Simulation summary

TiAsO4F in C2/c, (111) surface, outermost layer O, subsurface F and AsO | DFT (r2SCAN) | energy of occupied surface states above the valence band maximum: 1.08 eV | directionally averaged tensile surface stress: 1.1 N/m
natrotantite (Ta4Na2O11), (11-20) surface, outermost layer 2 O (out of TaO2), subsurface half a layer of O, 2 Ta, 2 O, Ta (out of TaO2) and 2 O | DFT (r2SCAN) | energy of occupied surface states above the valence band maximum: 0.71 eV | directionally averaged tensile surface stress: 4.8 N/m
C16H6O8Zn2 in C2/c, (001) surface, outermost layer 2 H, subsurface Zn | r²SCAN+rVV10 | energy of occupied surface states above the valence band maximum: 0.27 eV | directionally averaged tensile surface stress: -0.1 N/m
LaAgSe2O8 in P-1, (001) surface, outermost layer O, subsurface O and O | DFT (r2SCAN) | energy of occupied surface states above the valence band maximum: 0.40 eV | directionally averaged tensile surface stress: 0.1 N/m